Formula; Case; Theory; Remark; Result
Te-substituted GaAlAs2 (P-4m2, 6.25% of the As sublattice, dopant concentration 1.4×10²¹ cm⁻³); ordered alloy, periodic array of neutral dopants, at the undoped r2SCAN lattice, no spin-orbit coupling; HSE06 on r²SCAN geometries; not checked against measurements; "number of free electrons per dopant atom 1; computed undoped band-gap energy Eg0 1.824 eV"
BAs:Sn (F-43m, [Sn] = 2.3×10²¹ cm⁻³, 6.25% of the B sublattice); periodic array of neutral dopants, at the undoped r2SCAN lattice, no spin-orbit coupling; HSE06 on r²SCAN geometries; not checked against measurements; "number of free electrons per dopant atom 1; computed undoped band-gap energy Eg0 1.820 eV"
AlSb:Te (F-43m, [Te] = 1.1×10²¹ cm⁻³, 6.25% of the Sb sublattice); periodic array of neutral dopants, at the undoped r2SCAN+rVV10 lattice, no spin-orbit coupling; LAK on r²SCAN geometries; not checked against measurements; number of free electrons per dopant atom 1
rhombohedral (R3m) InGaZnO4 in which 6.25% of the Zn is replaced by Tl ([Tl] = 7.7×10²⁰ cm⁻³); crystal with Ga and Zn in separate layers, periodic array of neutral dopants, at the undoped r2SCAN lattice, no spin-orbit coupling; r2SCAN; "not checked against measurements; one dopant per cell can't show mixed charge states"; number of free electrons per dopant atom 1
F-43m CdTe containing 4.5×10²⁰ cm⁻³ of Cl_Te defects (3.12% of Te sites); periodic array of neutral dopants, at the undoped r2SCAN+rVV10 lattice, no spin-orbit coupling; LAK on r²SCAN geometries; not checked against measurements; number of free electrons per dopant atom 1
F-43m GaP containing 3.9×10²⁰ cm⁻³ of Sn_Ga defects (1.56% of Ga sites); periodic array of neutral dopants, at the undoped r2SCAN lattice, no spin-orbit coupling; r2SCAN; "not checked against measurements; one dopant per cell can't show mixed charge states"; number of free electrons per dopant atom 1
InGaZnO4 (R3m) with Ta on 4% of the Ga sites (4.9×10²⁰ cm⁻³); crystal with Ga and Zn in separate layers, periodic array of neutral dopants, at the undoped r2SCAN lattice, no spin-orbit coupling; LAK on r²SCAN geometries; not checked against measurements; number of free electrons per dopant atom 2
I-doped In2O3 (Ia-3, 9.5×10²⁰ cm⁻³, 2.08% of O sites substituted); periodic array of neutral dopants, at the undoped r2SCAN lattice, no spin-orbit coupling; TASK on r²SCAN geometries; not checked against measurements; number of free electrons per dopant atom 1
anatase TiO2 (I41/amd) with a 6.25% Sb fraction on the Ti sublattice (1.8×10²¹ cm⁻³); periodic array of neutral dopants, at the undoped r2SCAN lattice, no spin-orbit coupling; r2SCAN; not checked against measurements; number of free electrons per dopant atom 1
Al:CdSe in the wurtzite (P6₃mc) structure at [Al] = 4.9×10²⁰ cm⁻³, i.e. 2.78% of the Cd sites; periodic array of neutral dopants, at the undoped r2SCAN+rVV10 lattice, no spin-orbit coupling; LAK on r²SCAN geometries; not checked against measurements; number of free electrons per dopant atom 1